First-principles data

amorphous InGaZnO4 (cooled at 3 K/ps), In atom (bonded to 6 O at 2.11 to 2.43 Å), defect-free, quenched sample 4 by LAK on r2SCAN geometries (remark: such values missed their lab check, which had only other elements; a learned potential made the glass) → C_Q(¹¹⁵In) 95 MHz